{"formula": "α-cristobalite SiO2(101) with 4.9 single silanols per nm²", "case": "reaction In-O-H* + Ti(OMe)4 → In-O-Ti(OMe)3* + MeOH (next cycle's ligand exchange; following O-H* + InMe3 → O-InMe2* + CH4 and then O-InMe2* + H2O → O-InMe(OH)* + CH4 and then O-InMe(OH)* + H2O → O-In(OH)2* + CH4; the grafted In is bonded to one O and one OH of the surface), 1.63 nm² cell", "xc": "r2SCAN+rVV10", "remark": "the starting surface has a lower form", "ZPE contribution to Ea (from the adsorbed state) [eV]": -0.13, "ZPE contribution to the barrier height measured from the separated reactants [eV]": -0.05, "zero-point energy correction to the adsorption energy before reaction [eV]": 0.08, "ΔZPE (separated reactants → separated products) [eV]": 0.00}